1. Mg$_6$NbO$_8$ in Cmme: r2SCAN bulk elastic modulus 164 GPa
2. ReRu2GaSn4 in P-4n2: r2SCAN formation energy per atom -0.03 eV per atom
3. corundum-type indium sulfide: r2SCAN+rVV10 elastic shear modulus 28 GPa, Young's modulus of elasticity 76 GPa
4. IrPRh in F$\bar{4}$3m: r2SCAN net spin moment 0.00 μ_B/atom
5. Lu$_2$N$_3$Zr in P$\bar{3}$m1: r2SCAN atomic volume 12.8 A^3/atom
6. In$_3$MgP$_5$Sn in Cm: DD-r2SCANH with spin-orbit coupling theoretical E$_{gap}$ 1.38 eV
7. Hg$_2$MgSe$_4$Zn in I$\bar{4}$2m, temperature: 300: Boltzmann equation in r2SCAN+rVV10 directionally averaged lattice thermal conductivity κ$_L$ at 300 K from the r2SCAN phonon BTE 1.04 W/m-K, lattice thermal conductivity along the least conductive direction at 300 K (BTE, r2SCAN) 0.61 W/m-K, anisotropy factor κ$_{lat}$(max)/κ$_{lat}$(min) at T = 300 K from the BTE with the r2SCAN meta-GGA 2.05, mean relative phonon linewidth at 300 K (dispersion-corrected r2SCAN) 5.9 %, off-diagonal share of the lattice thermal conductivity at 300 K from r2SCAN Boltzmann transport 11.72 %
8. In3Te in R-3m, (10-14) surface: r2SCAN+rVV10 γ$_{surf}$ 0.40 J/m2
9. TaAsO5 in P-1: r2SCAN formation energy per atom -2.11 eV per atom
10. AlAsSi$_2$ in R3m, temperature: 300: r2SCAN κ$_L$ along c at 300 K (r2SCAN-BTE) 54.45 W/m-K
11. tritin tetroxide in P2$_1$/c: r2SCAN+rVV10 atomic volume 16.1 A^3/atom
12. bismuth pyrotitanate in P3$_2$: r2SCANh static dielectric constant ε$_0$ 114.4; vs experiment: Bi2Ti2O7 (Fd-3m): static permittivity 104